First-principles data

## Gd<sub>2</sub>HfO<sub>5</sub> (Cmcm, No. 63)
r2SCAN meta-GGA results
largest local moment: 6.83 Bohr magnetons
spontaneous magnetization: 0.00 T
energy of the lowest non-ferromagnetic order relative to the ferromagnetic state: -4 meV per magnetic atom